Ru in Fm-3m (under a constant hydrostatic pressure of 8 GPa, in tension along [111], other stresses relaxed, stress and strain counted from the hydrostatic state) was studied in r2SCAN meta-GGA (remark: past the first instability in r2SCAN), where its true tensile stress (at 5% tensile strain) equals 28.5 GPa, its true tensile stress (at 7.5% tensile strain) equals 39.2 GPa, its true tensile stress (at 10% tensile strain) equals 47.3 GPa, its true tensile stress (at 12.5% tensile strain) equals 53.0 GPa, its true tensile stress (at 15% tensile strain) equals 56.5 GPa and its true tensile stress (at 17.5% tensile strain) equals 58.3 GPa.